[LAK on r2SCAN geometries] amorphous InGaZnO4, O atom (bonded to 1 Ga and 2 Zn at 1.81 to 1.93 Å), defect-free, quenched sample 1 (remark: such values missed their lab check; a learned potential made the glass; the sign means little, as η is near 1): ¹⁷O quadrupole coupling C_Q (eQV_zz/h) = 3.48 MHz